Computed values

alpha-yttrium trialuminide was studied in DFT (LDA), where its frequency of the lowest Γ-point optical mode (negative values denote imaginary frequencies) equals 131.8 cm-1.